Relaxed structures from a DFT study of a regular Al-O bond near the interface of Al2O3 on Ge(001)

They can include metastable forms and reference structures, such as a clean host or a free molecule. Learned potentials proposed many of the starting structures, and made any amorphous part.

A reaction's end (Al52Ge96H6O91), relaxed in r2SCAN:
245
Lattice="11.3521 0 0 0 11.3521 0 0.9681 0.4424 29.8057" pbc="T T T"
O 8.534 8.765 0.083
Ge 5.018 10.591 0.415
Ge 2.071 1.961 0.518
Ge 4.41 4.236 0.49
Ge 7.496 1.426 0.7
Ge 10.587 4.889 0.715
Ge 1.074 6.544 0.813
Ge 7.467 7.464 0.831
Ge 9.892 9.723 0.878
Ge 3.354 0.327 1.896
Ge 5.981 2.939 1.921
Ge 0.285 3.037 1.893
Ge 3.073 5.739 1.956
Ge 5.819 8.808 1.961
Ge 8.844 5.862 2.094
Ge 0.238 8.474 2.077
Ge 8.77 0.06 2.203
Ge 1.747 10.132 3.216
Ge 4.454 7.267 3.32
Ge 10.275 1.566 3.379
Ge 7.331 4.424 3.367
Ge 4.63 1.606 3.502
Ge 1.741 4.306 3.453
Ge 7.315 10.002 3.539
Ge 10.175 7.236 3.621
Ge 0.346 0.144 4.769
Ge 8.787 2.982 4.774
Ge 5.913 5.868 4.768
Ge 3.068 8.689 4.755
Ge 5.966 0.135 4.91
Ge 3.139 2.949 4.898
Ge 0.297 5.746 4.865
Ge 8.747 8.647 4.97
Ge 4.53 4.445 6.238
Ge 1.677 7.251 6.227
Ge 4.494 10.058 6.238
Ge 10.226 10.116 6.237
Ge 1.709 1.526 6.282
Ge 7.397 1.577 6.266
Ge 10.194 4.362 6.252
Ge 7.313 7.205 6.302
Ge 5.944 3.01 7.644
Ge 11.595 8.651 7.648
Ge 8.813 0.16 7.682
Ge 0.252 2.951 7.671
Ge 3.097 5.838 7.658
Ge 8.768 5.777 7.664
Ge 5.901 8.658 7.679
Ge 3.108 11.455 7.685
Ge 4.528 1.567 9.061
Ge 10.201 1.564 9.124
Ge 1.67 4.398 9.08
Ge 7.362 4.382 9.093
Ge 4.491 7.246 9.093
Ge 10.169 7.219 9.077
Ge 1.657 10.056 9.069
Ge 7.353 10.079 9.078
Ge 5.967 0.191 10.495
Ge 3.067 2.935 10.491
Ge 8.747 2.957 10.524
Ge 5.946 5.836 10.46
Ge 11.587 5.806 10.512
Ge 3.038 8.64 10.485
Ge 8.746 8.629 10.501
Ge 11.629 11.483 10.496
Ge 4.531 4.387 11.809
Ge 4.458 10.119 11.799
Ge 10.163 4.363 11.929
Ge 1.616 7.262 11.946
Ge 10.184 10.08 11.865
Ge 1.653 1.522 11.982
Ge 7.373 1.566 12.012
Ge 7.314 7.222 11.951
Ge 3.107 5.774 13.193
Ge 5.829 8.742 13.218
Ge 5.902 3.063 13.336
Ge 11.498 2.883 13.393
Ge 8.735 5.748 13.357
Ge 11.542 8.731 13.366
Ge 3.112 11.429 13.367
Ge 8.847 11.439 13.371
Ge 1.696 4.352 14.591
Ge 4.455 7.248 14.577
Ge 4.595 1.508 14.719
Ge 10.068 7.299 14.719
Ge 7.229 10.126 14.656
Ge 7.39 4.312 14.884
Ge 1.647 10.083 14.877
Ge 10.172 1.456 15.005
Ge 11.7 5.912 15.846
Ge 6.07 6.07 15.927
Ge 6.417 0.609 16.032
Ge 2.889 2.716 15.985
Ge 2.821 8.309 16.11
Ge 8.402 8.573 16.075
Ge 8.22 2.369 16.222
Ge 0.554 0.314 16.493
O 1.479 7.064 16.812
O 7.226 7.276 16.766
O 1.593 1.824 16.978
H 11.043 5.18 17.03
O 4.944 5.746 17.21
O 9.135 9.518 17.331
O 3.658 9.087 17.399
H 5.966 0.352 17.473
O 6.177 3.236 17.586
O 3.319 3.401 17.578
O 8.7 2.421 17.972
O 11.747 10.943 18.049
Al 4.849 4.226 18.078
O 6.547 9.254 18.297
Al 1.785 3.107 18.582
H 8.288 5.703 18.645
Al 1.074 6.746 18.599
O 7.326 5.645 18.711
Al 6.794 7.446 18.675
Al 4.831 9.128 18.651
O 1.765 5.092 18.814
Al 6.997 2.395 18.929
O 11.4 3.085 18.988
Al 8.573 9.485 19.014
O 5.829 1.161 19.228
O 1.421 8.299 19.217
H 7.15 4.836 19.387
O 10.806 6.238 19.354
O 8.344 7.779 19.45
Al 11.873 9.775 19.376
Al 9.873 2.226 19.546
O 5.156 7.616 19.533
O 4.496 4.64 19.754
O 10.255 9.24 19.86
O 4.494 10.313 19.922
O 6.92 3.767 20.146
Al 11.19 4.593 20.08
O 7.832 10.635 20.105
O 8.211 1.782 20.2
O 2.511 2.977 20.219
Al 6.112 11.156 20.195
Al 2.796 4.87 20.313
Al 9.918 7.524 20.392
O 10.351 0.728 20.589
O 9.72 3.775 20.64
O 1.454 10.708 20.687
O 3.063 6.503 21.086
Al 3.176 10.462 21.101
Al 5.633 4.405 21.194
Al 8.626 0.349 21.348
O 1.109 4.945 21.278
Al 4.612 7.495 21.252
Al 8.215 3.187 21.423
Al 11.693 0.419 21.662
O 5.713 6.113 21.667
O 8.847 6.978 21.837
O 11.258 7.38 21.762
Al 2.742 2.385 21.898
Al 1.488 6.572 21.939
O 3.488 0.647 22.029
O 3.562 8.957 22.01
O 6.267 11.444 21.978
O 4.531 3.338 22.083
O 6.303 8.475 22.114
O 1.004 1.883 22.344
Al 7.137 6.928 22.319
O 8.669 1.762 22.502
O 7.29 4.269 22.477
O 8.555 10.368 22.697
Al 4.945 0.576 23.07
Al 10.095 7.094 23.087
Al 6.808 9.864 23.1
O 11.321 10.874 23.161
O 2.586 3.237 23.536
O 1.798 6.632 23.605
Al 3.89 9.051 23.771
Al 4.304 3.466 23.851
O 5.144 10.359 23.888
O 7.426 6.449 24.005
Al 9.797 10.262 24
Al 0.906 2.676 24.072
Al 8.848 1.864 24.209
Al 7.145 4.585 24.193
O 10.046 8.456 24.194
O 4.869 1.829 24.304
O 10.423 5.779 24.258
O 10.306 2.878 24.419
O 4.478 7.592 24.404
O 5.319 4.772 24.568
O 2.616 9.998 24.647
Al 1.082 10.903 24.573
O 7.387 2.753 24.67
Al 0.819 5.902 24.746
O 7.183 9.134 24.846
O 9.057 11.62 24.986
O 1.335 1.22 25.079
O 0.875 4.217 25.213
Al 9.972 4.376 25.413
Al 7.676 7.489 25.401
Al 4.936 6.344 25.463
O 11.236 10.072 25.595
O 8.196 4.708 25.743
Al 10.755 8.251 25.958
Al 5.203 1.48 26.056
O 6.605 0.392 26.188
O 12.061 6.976 26.152
Al 6.454 9.989 26.278
O 3.754 0.571 26.448
Al 7.328 3.238 26.413
O 9.083 7.647 26.432
Al 3.286 10.134 26.37
O 6.37 6.896 26.495
O 2.793 3.082 26.656
O 3.808 5.873 26.742
Al 8.424 11.704 26.735
Al 2.156 1.426 26.776
O 5.648 2.995 26.852
Al 0.946 3.818 26.988
O 2.806 8.493 26.973
O 4.919 9.603 26.982
O 8.495 2.147 27.065
O 10.481 4.023 27.076
O 1.732 10.951 27.241
Al 2.184 6.818 27.283
O 7.952 9.977 27.329
Al 11.298 10.574 27.444
O 11.979 2.151 27.534
Al 3.522 4.321 27.607
O 10.022 11.744 27.573
O 10.753 8.907 27.676
Al 10.173 2.264 27.813
O 1.82 5.07 27.881
Al 9.014 8.681 27.96
Al 6.419 6.827 28.296
Al 3.91 8.609 28.453
O 6.267 5.188 28.891
O 8.023 7.468 28.905
H 5.551 10.566 28.858
O 2.668 1.342 28.985
O 2.561 7.329 28.985
Al 2.164 11.028 29.009
H 10.973 5.076 29.144
O 5.27 7.782 29.102
O 11.796 10.809 29.321
O 3.983 3.762 29.375
O 9.691 2.575 29.502
O 3.322 9.908 29.485
O 7.33 0.758 29.681

A reaction's end (Al52Ge96H6O91), relaxed in r2SCAN:
245
Lattice="11.3521 0 0 0 11.3521 0 0.9681 0.4424 29.8057" pbc="T T T"
O 8.519 8.749 0.083
Ge 5.014 10.579 0.407
Ge 2.057 1.957 0.518
Ge 4.396 4.233 0.483
Ge 7.475 1.428 0.684
Ge 10.587 4.884 0.72
Ge 1.071 6.543 0.809
Ge 7.456 7.446 0.827
Ge 9.874 9.709 0.878
Ge 3.35 0.32 1.885
Ge 5.97 2.937 1.915
Ge 0.288 3.038 1.906
Ge 3.071 5.741 1.953
Ge 5.82 8.802 1.963
Ge 8.843 5.855 2.095
Ge 0.234 8.472 2.073
Ge 8.766 0.067 2.185
Ge 1.746 10.127 3.212
Ge 4.457 7.261 3.326
Ge 10.274 1.561 3.381
Ge 7.331 4.414 3.363
Ge 4.626 1.599 3.494
Ge 1.749 4.308 3.458
Ge 7.322 10.004 3.531
Ge 10.178 7.233 3.618
Ge 0.352 0.139 4.769
Ge 8.788 2.98 4.776
Ge 5.923 5.857 4.772
Ge 3.07 8.688 4.755
Ge 5.97 0.134 4.901
Ge 3.15 2.946 4.898
Ge 0.304 5.748 4.864
Ge 8.758 8.65 4.965
Ge 4.547 4.43 6.247
Ge 10.202 4.365 6.248
Ge 1.683 7.249 6.231
Ge 4.502 10.06 6.232
Ge 10.238 10.111 6.243
Ge 1.72 1.523 6.279
Ge 7.402 1.568 6.265
Ge 7.331 7.202 6.295
Ge 8.823 0.16 7.681
Ge 0.265 2.955 7.659
Ge 5.96 2.991 7.663
Ge 3.116 5.837 7.651
Ge 8.787 5.782 7.669
Ge 0.255 8.647 7.662
Ge 5.919 8.659 7.661
Ge 3.123 11.456 7.688
Ge 4.543 1.547 9.094
Ge 10.22 1.569 9.109
Ge 1.688 4.398 9.068
Ge 7.391 4.373 9.093
Ge 4.52 7.247 9.074
Ge 10.183 7.22 9.102
Ge 1.682 10.053 9.073
Ge 7.365 10.072 9.071
Ge 5.967 5.831 10.439
Ge 3.071 2.943 10.494
Ge 8.791 2.962 10.531
Ge 11.629 5.806 10.519
Ge 3.081 8.635 10.476
Ge 8.747 8.642 10.516
Ge 5.989 11.503 10.524
Ge 11.646 11.494 10.479
Ge 4.53 4.419 11.794
Ge 10.236 4.349 11.946
Ge 7.314 7.206 11.949
Ge 1.68 7.263 11.944
Ge 4.491 10.063 11.855
Ge 10.191 10.117 11.854
Ge 1.653 1.529 11.979
Ge 7.411 1.554 11.996
Ge 5.923 3.07 13.254
Ge 3.147 5.785 13.253
Ge 8.806 5.783 13.313
Ge 5.81 8.632 13.31
Ge 11.61 8.777 13.292
Ge 3.108 11.43 13.341
Ge 8.925 11.506 13.411
Ge 11.53 2.859 13.463
Ge 4.616 1.52 14.627
Ge 1.789 4.304 14.643
Ge 10.219 7.309 14.64
Ge 7.336 10.04 14.579
Ge 7.459 4.287 14.748
Ge 4.432 7.172 14.82
Ge 1.614 10.152 14.859
Ge 10.123 1.591 15.167
Ge 6.447 0.559 15.845
Ge 11.737 5.869 15.826
Ge 6.292 6.012 15.964
Ge 8.593 8.538 16.015
Ge 3.095 2.758 16.091
Ge 2.696 8.404 16.183
Ge 7.966 2.465 16.382
Ge 0.576 0.391 16.568
O 7.62 7.104 16.622
H 5.935 8.805 16.606
O 1.403 7.082 16.84
H 10.975 5.176 16.968
O 1.767 1.867 17.089
H 5.786 0.401 17.221
O 5.447 8.202 17.174
O 6.409 3.042 17.375
O 8.877 9.581 17.375
O 3.601 3.478 17.642
O 3.165 9.341 17.563
O 5.862 5.699 17.696
H 6.486 10.553 17.864
O 8.733 2.27 18.07
O 11.701 10.897 18.061
Al 5.273 4.128 18.386
Al 6.478 7.262 18.462
Al 1.857 3.111 18.58
Al 0.99 6.713 18.597
Al 4.585 9.186 18.584
O 6.311 9.918 18.575
O 1.704 5.058 18.791
Al 7.078 2.332 19.002
O 11.428 3.03 18.996
Al 8.496 9.402 19.092
O 5.853 1.161 19.208
O 10.733 6.159 19.313
O 7.999 7.679 19.317
O 1.309 8.221 19.317
Al 11.794 9.723 19.4
Al 9.882 2.198 19.565
O 5.09 7.776 19.558
O 6.603 3.876 19.731
O 4.387 4.764 19.786
O 10.145 9.075 19.786
O 4.315 10.366 19.926
Al 11.222 4.548 20.042
Al 6.065 11.076 20.105
O 2.51 2.997 20.232
O 7.888 10.646 20.164
Al 2.741 4.919 20.323
Al 9.832 7.383 20.331
O 8.143 1.89 20.379
O 10.288 0.706 20.592
O 9.791 3.738 20.704
O 1.342 10.674 20.724
Al 5.63 4.419 21.116
O 3.011 6.562 21.084
Al 3.075 10.468 21.133
O 1.093 4.979 21.264
Al 4.56 7.537 21.258
Al 8.564 0.339 21.423
Al 8.421 3.129 21.624
O 5.681 6.131 21.639
Al 11.63 0.441 21.681
O 11.17 7.347 21.718
O 8.78 6.976 21.774
Al 2.728 2.387 21.888
Al 1.435 6.631 21.906
O 6.241 11.426 21.94
O 3.503 8.976 22.043
O 3.422 0.65 22.056
O 4.567 3.315 22.054
O 6.241 8.504 22.114
O 0.967 1.907 22.341
O 7.271 4.222 22.343
Al 7.082 6.973 22.264
O 8.817 1.695 22.618
O 8.506 10.355 22.748
Al 4.922 0.578 23.033
Al 10.033 7.095 23.054
Al 6.759 9.872 23.109
O 11.275 10.892 23.181
O 2.592 3.247 23.516
O 1.726 6.711 23.578
Al 4.318 3.454 23.807
Al 3.857 9.06 23.785
O 7.428 6.444 23.936
O 5.115 10.375 23.894
Al 9.77 10.252 24.023
Al 0.91 2.694 24.069
Al 7.128 4.587 24.105
O 10.389 5.779 24.227
O 10.015 8.445 24.181
O 4.862 1.817 24.29
Al 8.875 1.843 24.33
O 4.451 7.592 24.404
O 10.305 2.898 24.463
O 5.321 4.774 24.521
O 7.381 2.772 24.598
Al 1.053 10.912 24.579
Al 12.142 5.925 24.715
O 2.585 10.007 24.658
O 7.14 9.109 24.848
O 9.04 11.58 25.042
O 1.32 1.232 25.073
O 0.886 4.245 25.193
Al 9.943 4.41 25.41
Al 4.911 6.33 25.445
Al 7.653 7.462 25.373
O 11.206 10.067 25.596
O 8.162 4.727 25.689
Al 10.728 8.246 25.949
Al 5.178 1.467 26.042
O 12.03 6.974 26.141
O 6.582 11.732 26.2
Al 6.425 9.972 26.275
Al 7.3 3.255 26.351
O 9.055 7.633 26.415
Al 3.251 10.142 26.374
O 3.726 0.576 26.457
O 6.353 6.867 26.471
O 2.764 3.089 26.668
O 3.78 5.869 26.725
Al 2.127 1.434 26.776
O 5.643 2.985 26.817
Al 8.389 11.682 26.769
O 8.504 2.157 26.949
Al 0.921 3.837 26.969
O 2.767 8.5 26.971
O 4.886 9.598 26.973
O 10.46 4.062 27.067
O 1.695 10.962 27.236
Al 2.154 6.825 27.274
O 7.917 9.955 27.339
O 11.938 2.166 27.506
Al 11.261 10.571 27.452
Al 3.48 4.336 27.614
O 9.981 11.744 27.614
O 10.719 8.899 27.668
Al 10.144 2.281 27.786
O 1.789 5.082 27.88
Al 8.986 8.658 27.951
Al 6.403 6.813 28.278
Al 3.894 8.608 28.438
O 6.243 5.176 28.874
O 8.009 7.444 28.901
H 5.543 10.544 28.856
O 2.617 1.349 28.987
O 2.556 7.322 28.978
Al 2.14 11.027 29.004
O 5.259 7.779 29.076
H 10.969 5.059 29.154
O 11.776 10.788 29.318
O 3.961 3.763 29.37
O 9.618 2.611 29.454
O 3.307 9.912 29.467
O 7.319 0.753 29.657

A reaction's end (Al52Ge96H6O91), relaxed in r2SCAN:
245
Lattice="11.3521 0 0 0 11.3521 0 0.9681 0.4424 29.8057" pbc="T T T"
O 8.52 8.748 0.081
Ge 5.016 10.576 0.418
Ge 2.058 1.958 0.524
Ge 4.395 4.233 0.484
Ge 7.475 1.428 0.682
Ge 10.592 4.884 0.731
Ge 1.074 6.545 0.812
Ge 7.459 7.446 0.83
Ge 9.876 9.71 0.876
Ge 3.354 0.323 1.893
Ge 5.974 2.939 1.917
Ge 0.295 3.04 1.917
Ge 3.076 5.745 1.957
Ge 5.828 8.803 1.973
Ge 8.848 5.859 2.103
Ge 0.238 8.476 2.075
Ge 8.772 0.071 2.184
Ge 1.753 10.128 3.219
Ge 4.465 7.262 3.333
Ge 10.281 1.561 3.387
Ge 7.337 4.415 3.37
Ge 4.635 1.601 3.501
Ge 1.758 4.312 3.465
Ge 7.332 10.009 3.536
Ge 10.186 7.236 3.625
Ge 0.36 0.143 4.776
Ge 8.798 2.982 4.783
Ge 5.932 5.862 4.78
Ge 3.081 8.69 4.763
Ge 5.982 0.136 4.91
Ge 3.16 2.952 4.905
Ge 0.314 5.752 4.872
Ge 8.768 8.656 4.972
Ge 1.697 7.251 6.24
Ge 4.517 10.06 6.243
Ge 1.731 1.527 6.287
Ge 7.415 1.571 6.275
Ge 4.558 4.435 6.256
Ge 10.214 4.367 6.256
Ge 7.34 7.21 6.304
Ge 10.25 10.114 6.252
Ge 8.838 0.163 7.693
Ge 0.277 2.958 7.673
Ge 5.975 2.998 7.668
Ge 3.129 5.841 7.666
Ge 8.803 5.792 7.673
Ge 0.273 8.653 7.668
Ge 5.931 8.662 7.683
Ge 3.139 11.462 7.693
Ge 4.56 1.553 9.097
Ge 10.236 1.568 9.126
Ge 1.701 4.402 9.083
Ge 7.406 4.384 9.094
Ge 4.53 7.248 9.098
Ge 10.203 7.227 9.106
Ge 1.7 10.059 9.08
Ge 7.383 10.079 9.091
Ge 6.005 0.168 10.538
Ge 3.089 2.941 10.502
Ge 8.801 2.973 10.53
Ge 5.987 5.83 10.458
Ge 11.642 5.817 10.531
Ge 3.091 8.648 10.497
Ge 8.78 8.649 10.528
Ge 11.671 11.492 10.496
Ge 4.558 4.398 11.807
Ge 10.247 4.353 11.946
Ge 4.508 10.081 11.868
Ge 10.223 10.118 11.882
Ge 1.683 1.524 11.997
Ge 7.429 1.578 12.007
Ge 7.346 7.214 11.954
Ge 1.683 7.278 11.966
Ge 3.168 5.785 13.231
Ge 5.931 3.059 13.304
Ge 8.822 5.777 13.328
Ge 5.865 8.668 13.3
Ge 11.606 8.765 13.359
Ge 3.138 11.437 13.385
Ge 8.949 11.535 13.4
Ge 11.549 2.868 13.45
Ge 1.804 4.319 14.617
Ge 7.351 10.115 14.575
Ge 4.649 1.499 14.714
Ge 4.473 7.189 14.74
Ge 10.175 7.303 14.702
Ge 7.458 4.317 14.786
Ge 1.643 10.153 14.91
Ge 10.124 1.633 15.151
Ge 11.777 5.885 15.822
Ge 6.454 0.509 15.967
Ge 6.264 6.055 15.983
Ge 8.536 8.612 16.016
Ge 3.102 2.796 16.084
Ge 2.791 8.361 16.138
Ge 7.939 2.476 16.389
Ge 0.568 0.434 16.557
O 7.342 7.359 16.64
O 1.508 7.062 16.822
H 11.097 5.165 16.995
O 1.768 1.907 17.075
H 5.939 11.491 17.345
O 6.366 3.105 17.389
O 9.085 9.517 17.379
O 3.589 9.13 17.456
O 3.573 3.552 17.631
O 5.753 5.851 17.705
O 8.635 5.036 17.807
O 8.67 2.18 18.073
O 11.719 10.996 18.08
H 9.292 5.631 18.201
O 6.473 9.199 18.246
Al 5.239 4.218 18.37
Al 6.592 7.37 18.515
Al 1.839 3.13 18.561
H 8.064 4.787 18.554
Al 1.005 6.757 18.579
Al 4.77 9.185 18.695
O 1.678 5.081 18.816
Al 7.028 2.369 18.994
O 11.407 3.042 18.971
Al 8.331 9.388 18.987
O 1.264 8.32 19.203
O 5.729 1.285 19.278
O 10.739 6.209 19.317
O 8.14 7.58 19.375
Al 11.697 9.783 19.381
Al 9.855 2.199 19.522
O 5.048 7.672 19.56
O 6.65 3.977 19.697
O 4.376 4.744 19.821
O 10.058 9.176 19.832
O 4.437 10.386 19.943
Al 11.21 4.562 20.024
O 7.701 10.665 20.063
O 2.487 2.998 20.22
Al 6.008 11.278 20.239
Al 2.717 4.908 20.332
Al 9.789 7.458 20.337
O 8.085 1.888 20.38
O 10.254 0.691 20.553
O 9.765 3.733 20.666
O 1.348 10.695 20.7
Al 5.644 4.415 21.122
O 2.966 6.556 21.082
Al 3.081 10.466 21.101
O 1.057 4.961 21.281
Al 4.532 7.49 21.258
Al 8.541 11.662 21.363
Al 8.429 3.108 21.628
Al 11.607 0.44 21.657
O 5.664 6.116 21.681
O 11.168 7.376 21.711
O 8.776 6.981 21.813
Al 2.721 2.377 21.869
Al 1.402 6.61 21.919
O 3.438 0.642 22.03
O 3.499 8.974 22.008
O 6.254 11.502 22.016
O 4.584 3.29 22.055
O 6.234 8.506 22.108
O 0.96 1.894 22.323
O 7.274 4.206 22.336
Al 7.073 6.976 22.28
O 8.84 1.659 22.591
O 8.495 10.328 22.684
Al 4.894 0.584 23.08
Al 10.041 7.097 23.054
Al 6.751 9.862 23.116
O 11.263 10.885 23.159
O 2.582 3.246 23.488
O 1.712 6.709 23.584
Al 4.305 3.452 23.802
Al 3.839 9.047 23.765
O 7.397 6.434 23.949
O 5.096 10.359 23.883
Al 9.752 10.241 23.98
Al 0.901 2.689 24.051
Al 7.115 4.578 24.098
O 10.385 5.776 24.226
O 10.005 8.446 24.179
O 4.827 1.822 24.321
Al 8.869 1.826 24.305
O 10.296 2.891 24.441
O 4.434 7.58 24.385
O 5.31 4.764 24.522
O 7.373 2.756 24.576
O 2.575 10.003 24.643
Al 1.04 10.906 24.562
Al 12.133 5.917 24.722
O 7.136 9.109 24.84
O 9.021 11.556 25.009
O 1.319 1.227 25.053
O 0.885 4.233 25.182
Al 9.933 4.399 25.398
Al 4.904 6.328 25.439
Al 7.645 7.457 25.375
O 11.21 10.061 25.59
O 8.155 4.71 25.676
Al 10.722 8.248 25.945
Al 5.169 1.464 26.065
O 12.019 6.969 26.143
O 6.573 11.723 26.191
Al 7.301 3.237 26.334
Al 6.417 9.964 26.277
O 9.048 7.628 26.413
Al 3.24 10.133 26.366
O 3.719 0.566 26.461
O 6.342 6.872 26.471
O 2.765 3.083 26.663
O 3.772 5.866 26.719
Al 8.389 11.667 26.747
Al 2.121 1.429 26.762
O 5.653 2.976 26.827
O 8.51 2.141 26.916
Al 0.914 3.83 26.96
O 2.755 8.495 26.966
O 4.875 9.588 26.962
O 10.454 4.052 27.052
O 1.69 10.96 27.231
Al 2.145 6.821 27.273
O 7.911 9.948 27.332
Al 11.261 10.564 27.444
O 11.934 2.157 27.49
Al 3.469 4.336 27.615
O 9.978 11.734 27.592
O 10.714 8.895 27.663
Al 10.139 2.269 27.77
O 1.778 5.077 27.871
Al 8.983 8.654 27.951
Al 6.397 6.814 28.28
Al 3.885 8.605 28.435
O 6.239 5.178 28.875
O 8.004 7.445 28.903
H 5.541 10.536 28.869
O 2.608 1.353 28.994
O 2.554 7.314 28.976
Al 2.135 11.03 29
O 5.253 7.783 29.072
H 10.975 5.055 29.165
O 11.77 10.787 29.309
O 9.608 2.602 29.434
O 3.956 3.765 29.369
O 3.298 9.91 29.459
O 7.317 0.749 29.661
